Simulation summary

We ran HSE06@PBE on ordered Sn₀.₅Si₀.₅O₂ [Cmmm] and found that its theoretical minimum direct band gap is 3.726 eV.